B2 plutonium monosulfide by PBEsol+SOC -> net magnetic moment 2.71 μB/atom
Co2Nb in P63/mmc, no. 194, (10-10)-plane biaxial strain: -4.5%, cell clamped out of plane by PBEsol (remark: doubtful) -> net magnetic moment 0.13 μB/atom